TmZr2Pd9 [P4/mmm]; r2SCAN; volume per atom: 16.2 A^3/atom
Ca3Au3In [Pnma]; r²SCAN+rVV10; formation energy per atom: -0.79 eV/atom
MgZr3Ni8 [#160]; r2SCAN; volume per atom: 13.4 A^3/atom
La3CuGeSe7 [#173]; HSE06; computed E_gap: 2.22 eV [measured: band gap = 2.0 eV (hexagonal, approximate value)]
SO2F2 [P41212]; r²SCAN+rVV10; self-trapping energy of the hole polaron: 0.717 eV; self-trapped hole level depth: 1.76 eV
Zr3Tc2Tl [P4/mmm]; r2SCAN; K0: 139 GPa
ordered Hf0.5Ti0.5N [#166]; r²SCAN+rVV10; calculated density: 10.02 g/cm3; energy above the convex hull of competing phases: 41 meV per atom; atomisation energy per atom: 7.27 eV/atom; total density of states (TDOS) at EF: 0.39 per eV per atom
CdSnS [#11]; HSE06; computed E_gap: 0.00 eV
ordered Cd0.25Zn0.75Se [#215], Ni(i); r2SCAN; E_bind (single Ni interstitial): -1.97 eV; lattice volume expansion due to a single nickel interstitial: 8.3 Å3; Δμ_tot of the cell upon incorporation of a single Ni atom: 0.00 Bohr magnetons
Sr2Mg2As3 [C2/m], elements: metals; r2SCAN (remark: another defect is cheaper); lowest antisite pair formation energy: 2.33 eV
Mg31ZnO32 [Pm-3m]; r²SCAN0; magnetic moment: 0.00 μB per atom
CdGa4As4S [#160], Va(S)[0], S-rich; r²SCAN+rVV10; formation energy E_f: 2.78 eV